DFT (r2SCAN) gives hexagonal Ni3InGa2 intermetallic (No. 187) a ρ(300 K) of 7.4 μΩ-cm.